Computed values

According to DFT-PBEsol, YLuO<sub>3</sub> [C2/m, No. 12] (remark: doubtful) has an effective mass of electrons of 0.46 m_e. At the DFT (LDA) level, GeH [P-3m1] shows an effective mass of electrons of 0.05 m_e. At the rev-vdW-DF2 level, a two-dimensional structure of GeBiSbTe₄ [R3m] (2-layer-thick film) shows an effective mass of electrons of 0.09 m_e. At the vdW-DF-C09 level, a freestanding sheet of chromium(III) oxychloride [Pmmn, No. 59] (layer count 1) shows an effective mass of electrons of 0.89 m_e. According to DFT (LDA), ordered SnSe<sub>1.25</sub>S<sub>0.75</sub> [P1, No. 1] has an effective mass of electrons of 0.17 m_e. At the DFT-r2SCAN level, Y<sub>2</sub>CaSe<sub>4</sub> [Fd-3m, No. 227] shows an effective mass of electrons of 0.51 m_e. At the DFT-r2SCAN level, ordered CdSnAs<sub>0.5</sub>P<sub>1.5</sub> [C2, No. 5] shows an effective mass of electrons of 0.05 m_e. At the rev-vdW-DF2 level, a sheet of Ge2TeSe [Pmc21] (1 layer) (remark: doubtful) shows an effective mass of electrons of 0.11 m_e. According to DFT-r2SCAN, a freestanding sheet of ordered In<sub>0.5</sub>Ga<sub>0.5</sub>S<sub>0.25</sub>Se<sub>0.75</sub> [Cm, No. 8] (2L) has an effective mass of electrons of 0.17 m_e. At the rSCAN level, Hf2Zr2S4TeSe3 [P1] shows an effective mass of electrons of 1.11 m_e. At the DFT-r2SCAN level, Pb2SO [Pmc21] shows an effective mass of electrons of 0.40 m_e. At the r²SCAN+D3(BJ) level, a freestanding sheet of gallium telluride [R3m, No. 160] (2L) shows an effective mass of electrons of 0.27 m_e. At the revPBE level, K10Au2As3P [P3m1] shows an effective mass of electrons of 0.26 m_e. According to DFT-PBEsol, GaAlNP [Pmc2<sub>1</sub>, No. 26] has an effective mass of electrons of 0.22 m_e. According to PBE+D3(BJ), ordered TiBr<sub>1.5</sub>Cl<sub>2.5</sub> [P1, No. 1] (remark: doubtful) has an effective mass of electrons of 3.41 m_e. According to DFT-r2SCAN, ordered MoS<sub>1.5</sub>Se<sub>0.5</sub> [Pm, No. 6] has an effective mass of electrons of 0.70 m_e. According to DFT-PBEsol, Sc4AlGaN6 [Cm] has an effective mass of electrons of 0.33 m_e. At the GFN1-xTB (tight binding) level, HfGeSi<sub>4</sub>N<sub>8</sub> [R3m, No. 160] shows an effective mass of electrons of 1.31 m_e. According to DFT-r2SCAN, YScInN3 [P3m1] has an effective mass of electrons of 0.49 m_e. At the revPBE level, Sc<sub>2</sub>BiAlO<sub>6</sub> [R-3, No. 148] shows an effective mass of electrons of 1.65 m_e. At the GLLB-SC level, ordered Mg<sub>0.5</sub>Zn<sub>0.5</sub>Ge<sub>0.5</sub>Si<sub>0.5</sub>N<sub>2</sub> [P1, No. 1] shows an effective mass of electrons of 0.28 m_e. According to DFT-r2SCAN, anti-Ruddlesden-Popper Ca<sub>4</sub>Sb<sub>2</sub>O has an effective mass of electrons of 0.24 m_e. At the DFT (LDA) level, Mg3ZnGe4O12 [C2] shows an effective mass of electrons of 0.33 m_e. At the DFT-PBE level, Ti4Ni3PtSi4 [P-43m] shows an effective mass of electrons of 0.86 m_e.